| formula | symmetry | case | method | remark | result | measured |
|---|---|---|---|---|---|---|
| Sb4Se3S3 | Pmc21 | (001) surface, ending in Se over Sb, from the bulk band edges | r²SCAN+rVV10 | - | electron affinity χ 4.2 eV | - |
| AgCd2GaTe4 | I-42m | (001) surface, ending in half a plane of Cd over 2 Te, from the bulk band edges | r²SCAN+rVV10 | - | electron affinity χ 4.1 eV | - |
| hexagonal SrAg₂Al₃ | P6/mmm | (0001) slab, outermost layer SrAg₂, subsurface 3 Al and, on the other side, outermost layer 3 Al, subsurface SrAg₂ | DFT-r2SCAN | - | γ_avg 1.24 J/m2; half the trace of the mean surface stress tensor (tensile positive) 1.4 N/m | - |
| L21 Cu₂MnAl | - | dilute Y dopant | DFT-r2SCAN | it replaces Mn | ΔH_soln (at solute saturation) 2.22 eV; volume change ΔV 16.0 Å³ per solute atom | - |
| tetragonal MgCdGe₂As₄ | I-4 | point defect V_As | r²SCAN+rVV10 with HSE06 band edges | - | (+/0) CTL above the VBM 0.26 eV; (+/0) CTL below the CBM 0.86 eV; (0/-) CTL above the VBM 0.39 eV; (0/-) CTL below the CBM 0.72 eV | - |
| rhombohedral Ca₂MnIr₃ | R-3m | (10-11) slab, outermost layer half a layer of Ir, subsurface Ca | DFT-r2SCAN | - | mean in-plane tensile surface stress 1.9 N/m | - |
| VₓNi₁₋ₓB (x = 0.233) | Cmcm | randomly mixed alloy | DFT-r2SCAN | - | mixing enthalpy 64.3 meV/atom; mixing enthalpy interaction parameter 0.719 eV per shared site; density 6.83 g cm⁻³; volume in excess of the Vegard's law prediction 1.0 % | - |
| Ag | Fm-3m | (100) surface, ending in Ag over Ag | DFT-r2SCAN | - | electron work function 4.2 eV | work function 4.6 eV ((100) face) |
| gallium arsenide | - | migration of the Te_As–V_As pair, charge state +2 | DFT-HSE06 | The guest and the vacancy have formal charges of one sign, so they may repel, and be kept together only by the definition; The lowest form's or the saddle's largest moves, in the smaller cell and then in HSE06, add up to over 0.8 Å, so HSE06's value is less sure | migration barrier for 3D diffusion 2.81 eV | - |
| orthorhombic Ba₂InSbSe₅ | Cmc2₁ | point defect Cr_In | DFT-HSE06 | By its imaginary polar vibration the perfect crystal would distort at 0 K, and these numbers are for the undistorted form | (+/0) CTL above the VBM 0.22 eV; (+/0) CTL below the CBM 1.26 eV; (0/-) CTL above the VBM 0.51 eV; (0/-) CTL below the CBM 0.97 eV | - |
| PrBO3 | Pnma | Mg on Pr's site | r²SCAN with HSE06 band edges | - | zero-phonon line (ZPL) for electron capture at q = 0 5.38 eV; lattice reorganization energy λ (e⁻ capture, initial q = 0) 1.26 eV; mean phonon energy ħω for electron capture at q = 0 70 meV; classical CC-diagram barrier to nonradiative electron trapping by a defect of charge 0 3.38 eV; peak emission energy E_em for electron capture at charge 0 (if radiative) 4.12 eV; photoluminescence linewidth at 300 K for recombination of a conduction-band electron with the defect in charge state 0 0.75 eV | - |
| CaMg3GeN4 | Cm | Al on Mg's site, site 2a at 0.79 0 0.15 | DFT-HSE06 | - | (+/0) CTL above the VBM 2.30 eV; (+/0) CTL below the CBM 0.02 eV | - |
| tetragonal Zr₄GeSi | P4/mcc | (001) slab, outermost layer half a layer of GeSi, subsurface 4 Zr | DFT-r2SCAN | - | displacement of surface germanium atoms away from the middle of the slab -0.10 Å; displacement of surface silicon atoms away from the middle of the slab -0.20 Å | - |
| 2H-silver cobalt oxide | - | point defect S_O, in the growth that favours it most | r²SCAN with HSE06 band edges | - | formation energy (E_F = E_g/2) 3.56 eV | - |
| monoclinic ZrO2 | P21/c | Ga on Zr's site next to Ta on Zr's site | DFT-HSE06 | the host may rearrange around Ga_Zr–Ta_Zr(+2); shallow levels aren't counted | most positive stable charge state 2 e | - |
| Sn(SO3)2 (tin(IV) sulfite) | P21/c, No. 14 | Er replacing Sn | DFT-HSE06 | further charges may be stable; 4f levels left out | (0/-) CTL above the VBM 1.11 eV; (0/-) CTL below the CBM 3.26 eV | - |
| zinc telluride | - | point defect F_Te, in the growth that favours it most | r²SCAN+rVV10 with HSE06 band edges | - | charge-state +1 formation energy (E_F at the VB maximum) 0.80 eV; charge-state -1 formation energy (E_F at the VB maximum) 3.33 eV | - |
| ZrMo2O8 | C2/c | (11-1) surface, ending in 2 O over O, from the bulk band edges | DFT-r2SCAN | - | ionization potential 8.6 eV | - |
| monoclinic Ba₂Cu₂O₃ | C2/m | (001) slab, outermost layer O, subsurface Ba, from the bulk band edges | DFT-r2SCAN | The ionisation energy lies outside the usual range, so it may be wrong | electron affinity χ -0.9 eV | - |
| BaC2O4 | P-1 | (100) surface, ending in Ba over 2 O, from the bulk band edges | DFT-r2SCAN | - | electron affinity χ 2.1 eV | - |
| orthorhombic Zn₃BeO₄ | Pmn2₁ | point defect Be_Zn, site 4b at 0.25 0.33 0.5, in the growth that favours it most | r²SCAN with HSE06 band edges | - | formation energy (E_F = E_g/2) 0.46 eV | - |
| rhombohedral antimony | - | (01-12) slab, outermost layer Sb, subsurface Sb | r²SCAN+rVV10 | - | displacement of surface antimony atoms away from the middle of the slab -0.28 Å | - |
| tetragonal Cs₃ZnH₅ | I4/mcm | point defect Al_Zn, in equilibrium with the phases into which the crystal would decompose | r²SCAN with HSE06 band edges | further charges may be stable | charge-state +1 formation energy (E_F at the VB maximum) -2.01 eV; charge-state -1 formation energy (E_F at the VB maximum) 4.05 eV | - |
| rhombohedral Ba₂MgC₆O₆N₆ | R-3 | point defect N_O | r²SCAN with HSE06 band edges | - | zero-phonon line (ZPL) for electron capture at q = 0 2.88 eV; lattice reorganization energy λ (e⁻ capture, initial q = 0) 1.02 eV; mean phonon energy ħω for electron capture at q = 0 108 meV; classical CC-diagram barrier to nonradiative electron trapping by a defect of charge 0 0.84 eV; peak emission energy E_em for electron capture at charge 0 (if radiative) 1.85 eV; photoluminescence linewidth at 300 K for recombination of a conduction-band electron with the defect in charge state 0 0.79 eV | - |